[DD-PBE0] Ta2Co2AlSb [I-42d, no. 122]: calculated band gap = 1.1 eV
[LDA] Ca2MgSe3 [Immm]: calculated band gap = 2.1 eV